First-principles data

| compound | case | theory | remark | electric quadrupole coupling constant C_Q of the O-17 nucleus [MHz] |
|---|---|---|---|---|
| underdense amorphous InGaZnO4 of density 5.53 g/cm³ | O atom (bonded to 1 In and 2 Ga at 1.87 to 2.07 Å), defect-free quenched configuration #5 | HSE06 on r²SCAN geometries | such values missed their lab check; a learned potential made the glass | 5.54 |